Calculated properties

Q: What does GGA-PBEsol give for iron telluride (FeTe) (space group Cmcm)?
A: The crystal density is 9.110 g/cm³, the average nearest-neighbor distance is 2.573 angstrom, the cell parameter along the b axis is 6.649 angstrom and the avg. NN distance at the Fe site (8 neighbors) is 2.588 angstrom.
In experiments on FeTe (tetragonal, P4/nmm), the density is 6.8 g/cm³ (298 K).

Q: What does PET-MAD-S 1.6+D3(BJ) (machine-learned potential) give for barium tin titanium oxide (Ba₂SnTiO₆) (space group P4/mmm) (at p = 2 GPa)?
A: The mean atomic volume is 13 Å^3/atom.

Task: estimate the PET-OMAD-S (machine-learned potential) result for Cd2SeTe (space group P3m1).
Answer: mean atomic volume 31 Å^3/atom

Task: estimate the GGA-PBE result for intermetallic Ru₂Co₃Cu₅ (space group P-6m2) (+2% (10-10) biaxial strain).
Answer: c-axis lattice parameter 21.12 angstrom, crystal density 9.289 g/cm³, average nearest-neighbor distance 2.571 angstrom, min. Cu–1NN distance 2.587 angstrom, longest Cu bond length in the first coordination shell 2.657 angstrom and relative change in the (10-10) interplanar spacing -1.573 %

Task: estimate the GGA-PBE result for intermetallic Zn₂PbSn (space group Pm) (-2% (001) biaxial strain).
Answer: theoretical band gap Eg 0.0 eV

Task: estimate the GGA-PBE result for vanadium nickel tantalum silicide (VNiTa₂Si₂) (space group Amm2) (at p = 6 GPa).
Answer: mean atomic volume 14 Å^3/atom

Task: estimate the GGA-PBEsol result for a two-dimensional (2D) nanosheet of tungsten molybdenum oxide (WMoO₄).
Answer: ionization energy 6.5 eV

Task: estimate the GGA-PBE result for intermetallic LaMnGa₂ (space group P4/mmm) (+1.2% (001) biaxial strain).
Answer: average DOS within approximately ±0.2 eV of the Fermi level 0.692 states/eV per atom, degree of spin polarisation around EF -28.09 % and highest spin moment of any atom 3.683 μ_B